| Crystal | Space group | Functional | Theoretical density [g cm⁻³] | Mean nearest-neighbour distance [Å] | Cell length a [Å] | c [Å] | Mean distance d_avg of the 2 nearest atoms from the P site [Å] |
|---|---|---|---|---|---|---|---|
| CsCdP3O6 | R3 | DFT-PBEsol | 3.790 | 1.769 | 9.388 | 7.477 | 1.589 |